Simulation summary

Crystal & Symmetry & Case & Functional & Remark & Result \\
\hline
elementary step cyclo[CH2CH2CH2CH2CH2]_ads → cyclo[CH2CH2CH2CH2CH]_ads + H_ads at the Al-terminated Al3Ti(110) surface & - & - & rev-vdW-DF2 & this method missed its lab check & E_a from the adsorbed reactant 1.50 eV; E_a,app (from the gas-phase reactant) 1.11 eV \\
CH2CH* + O* → CH2C* + OH* on Cu(111) & - & - & rev-vdW-DF2 & - & carbon-hydrogen distance in the activated complex (bond being broken) 1.38 angstrom; TS H···O distance (bond formation) 1.29 angstrom; imaginary frequency of the transition state (magnitude, rigid slab) 1533 cm^-1; q_ads(TS), net Bader charge -1.15 e; ZPVE correction to the forward barrier height -0.15 eV \\
Mo interstitial in hydrogenated amorphous silicon carbonitride (a-SiCN:H, 39 at.% H) & - & E_F = (E_VBM + E_CBM)/2 & PBEsol on r2SCAN geometries & not checked against measurements; the glass is a bond-switching model; no lower charge was tried; this method may prefer other sites & charge state with the lowest formation energy 0.00 e \\
porous carbon-doped oxide (SiCOH) with a methyl-to-silicon ratio of 2:3 (Si27C18O45H54 supercell) & - & one N2 molecule, at one supercell's bottleneck, with a closest N–H contact of 2.87 Å and its centre 2.82 Å from the nearest atom of the empty host & rev-vdW-DF2 on r2SCAN+rVV10 geometries & not checked against measurements; the glass is a bond-switching model; a lower path may be missing; the top is approximate, as no saddle converged & E_TS − E_gas for permeation (TS: highest point of the easiest path through the glass, gas: free-gas reference state) -0.11 eV; bottleneck energy of the easiest diffusion path through the glass, relative to the most stable site 0.09 eV \\
amorphous Si3N4 with 4.3 NH2 and 4.3 NH per nm² & - & reaction MoOF4 → MoOF3* + F* at a full inhibitor layer of acetic acid (bound by AcOH + NH2* → C2H3O2* + NH3; 4.3 per nm²), less one molecule per cell,, 1.16 nm² cell & rev-vdW-DF2//r2SCAN+rVV10 & not checked against measurements; its edge-sharing tetrahedra may be unusually reactive; one patch of a glass that a learned potential made; other bonds change too; the slab has a lower form & final-state energy with products adsorbed, relative to reactants at infinite separation -1.28 eV \\
the gas-phase reaction SiF4 + H2O → SiF3(OH) + HF & - & - & transition-state theory on PBE0-D3(BJ) & not checked against measurements; the barrier from the reactants' complex may be much higher & log10 of the reaction frequency per molecule (s⁻¹) in 100 Pa of co-reactant at 200 °C -6.9; log10 of the reaction frequency per molecule (s⁻¹) in 100 Pa of co-reactant at 300 °C -5.1; log10 of the reaction frequency per molecule (s⁻¹) in 100 Pa of co-reactant at 400 °C -3.8 \\
SiMe3(NHSiMe3) adsorbed on amorphous SiO2 with 4.1 F per nm² & - & molecular adsorption, coverage 0.69 nm⁻² & RPBE-D3//r2SCAN+rVV10 & not checked against measurements; one small patch, and a learned potential made the glass; the surface is metastable, as it has a lower form & E_ad (negative values indicate attraction to the surface) -0.66 eV \\
a-InGaZnO (In:Ga:Zn = 10:1:1) & - & O atom (bonded to 2 In and 1 Ga; to 3 In and 1 Ga without the defect; 3.79 Å from the defect) at interstitial H (charge +1; as a hydroxyl; nearest metals In at 2.5 Å, In at 2.6 Å, In at 2.8 Å, In at 2.9 Å and In at 2.9 Å) & HSE06 on r2SCAN geometries & such values missed their lab check; a learned potential made the glass; the structure isn't a minimum in HSE06; includes a lasting rearrangement of the glass & nuclear quadrupole coupling constant C_Q of ¹⁷O 4.68 MHz \\
aluminum diboride & P6/mmm & - & RPBE + Boltzmann transport & the same calculation in r2SCAN missed its lab check & phonon-limited electrical resistivity along a at 673 K 13.3 uOhm cm; phonon-limited electrical resistivity along c at 673 K 11.2 uOhm cm; phonon-limited electrical resistivity at 673 K, averaged over directions 12.5 uOhm cm \\
gaseous PbH4 & - & name: lead tetrahydride & ωB97X-D3(BJ) & - & E_ZPE 0.686 eV; lowest vibrational frequency in the harmonic approximation 638 cm^-1; largest harmonic wavenumber 1930 cm^-1 \\
zinc blende silicon carbide & - & substitutional As impurity at the C site, defect charge of +1 & HSE06 hybrid DFT & - & interatomic separation r(As-Si) for the 4 Si atoms closest to As 2.18 angstrom; As–Si bond-stretching force constant (4 nearest Si neighbours) 16.2 eV/Å² \\
gas-phase oxidative addition of N2H4 to Pt(CH3)2 to form Pt(CH3)2(NH2)2 & - & - & transition-state theory with Eckart tunneling on PW6B95-D3(BJ)//ωB97X-D3(BJ) & the same calculation in ωB97M-V missed its lab check on rates; spin-contaminated; may be far slower at low pressure & log10 of the bimolecular rate constant in cm³/(molecule·s) at 100 °C (high-pressure limit) -23.1; log10 of the bimolecular rate constant in cm³/(molecule·s) at 200 °C (high-pressure limit) -21.2; log10 of the bimolecular rate constant in cm³/(molecule·s) at 300 °C (high-pressure limit) -20.0; log10 of the bimolecular rate constant in cm³/(molecule·s) at 400 °C (high-pressure limit) -19.0 \\
gaseous CoH2Cl⁻ & - & quartet, anion of: chlorodihydridocobalt & r2SCAN-D4//ωB97X-D3(BJ) & - & doublet-state electronic energy with respect to the quartet state 0.20 eV \\
gas-phase dissociative electron attachment e⁻ + InMe2(NH3) → InMe(NH3) + CH3⁻ & - & - & B2GP-PLYP-D3(BJ)//ωB97X-D3(BJ) & not checked against measurements & E_th (thermochemical, 0 K) 1.21 eV \\
NEt3 adsorbed on bare monoclinic WO3(001) & - & coverage 0.92 per nm², intact & r2SCAN+rVV10 & - & Bader charge on the adsorbate (net, positive for electron loss) 0.14 e; shift in the local vacuum level above the surface upon adsorption -0.76 eV \\
zinc blende Ge0.5Si0.5 & F-43m & substitutional N impurity at the Ge site, ordered supercell, defect charge -1, N displaced from the lattice site after relaxation, excluding scattering by free carriers & r2SCAN + T-matrix and Boltzmann transport & this method missed its lab check on dopants that give free carriers; rough, as it's largely extrapolated to long waves; the real, disordered material conducts heat much less well; its structure depends on the supercell's size & lattice thermal conductivity at room temperature for a defect concentration of 1 × 10²¹ cm⁻³ 9.11 W/(m·K) \\
platinum silicide & Pnma & freestanding [001]-oriented nanowire, 0.44 nm in diameter,, Pt3Si3 per period, 6 atoms in total & r2SCAN meta-GGA & - & fraction of bulk bonds broken in the ideal cut (bond cutoff 2.9 Å) 58 %; share of atoms with fewer nearest neighbours than in the bulk (ideal cut) 100 % \\
interstitial F in amorphous In-Ga-Zn oxide (In:Ga:Zn = 1:1:4) & - & charge -1, as a fluoride ion, with F bonded to Zn at 1.96 Å, Zn at 2.03 Å & r2SCAN meta-GGA & a learned potential made the glass & highest local vibrational mode frequency of the defect (harmonic, frozen host) 345 cm^-1; Bader effective charge of that F -0.79 e \\
bare monoclinic HfO2(-111) & - & C atom (bonded to 3 H and C; one of 2 alike) of intact adsorbed iPrOH, coverage 0.76 per nm² & PBEsol ΔSCF on r2SCAN+rVV10 geometries & its lab check passed, but had no case like this & C 1s core-electron binding energy (CEBE) from the adsorbate-free substrate's vacuum level on a scale anchored to one measured line 290.34 eV \\
a-InGaZnO (In:Ga:Zn = 5:1:3) & - & O atom (bonded to 2 In, 1 Ga and 1 Zn; 2.96 Å from the defect) at an O vacancy (charge 0; the missing O was bonded to 1 Ga and 2 Zn; nearest metals Ga at 1.6 Å, Zn at 1.7 Å, Zn at 1.7 Å, Zn at 3.0 Å and Zn at 3.2 Å) & r2SCAN meta-GGA & not checked against measurements; a learned potential made the glass; with the core hole its sign may differ & initial-state O 1s core-level binding energy shift relative to the O average in the defect-free film 0.30 eV; O 1s binding energy shift in the initial-state approximation, relative to the same atom without the defect -0.08 eV \\
polar Pca2₁ Hf0.5Zr0.5O2 containing Gd on 6.25% of cation sites together with compensating O-site vacancies on 1.56% of O sites & - & (001) layer strained biaxially by 0%, random alloy modelled by a single Hf15Zr15Gd2O63 SQS, no domain walls, long axis as 1 and polarization direction as 3, fluorite taken as the nonpolar reference & r2SCAN meta-GGA & not checked against measurements & e33 piezoelectric coefficient -1.33 C/m2; e31 piezoelectric coefficient -1.61 C/m2; e32 piezoelectric coefficient -1.60 C/m2; e15 piezoelectric coefficient -0.26 C/m2; e24 piezoelectric coefficient 0.64 C/m2 \\
aqueous conversion of [Sn(C2H4O7P2)(H2O)2]²⁻ (distorted seesaw, singlet, ligand bound by 2 phosphoryl O, protonated at alcohol O) to [Sn(C2H5O7P2)(OH)]²⁻ (trigonal pyramidal, singlet, ligand bound by 2 phosphoryl O, protonated at alcohol O and phosphoryl O) & - & balanced by liquid water; ligand, in any protonation state: 1-hydroxyethane-1,1-diphosphonate & LC-ωPBE-D3(BJ)/SMD//B3LYP-D4 with no outer waters & not checked against measurements & ΔG⦵ at 25 °C -7.8 kJ mol⁻¹ \\
gas-phase dissociative ionization e⁻ + ReO2(NMe2) → ReO2 + NMe2⁺ + 2 e⁻ & - & - & ωB97M-V//ωB97X-D3(BJ) & not checked against measurements; a ground state's spin is unsure; the ion is taken intact, though it has a lower isomer & E_th (thermochemical, 0 K) 13.27 eV \\
the gas-phase dissociative electron attachment e⁻ + MoEt → Mo + C2H5⁻ & - & - & PBE0-D3(BJ)//ωB97X-D3(BJ) & not checked against measurements & E_th (thermochemical, 0 K) 2.21 eV \\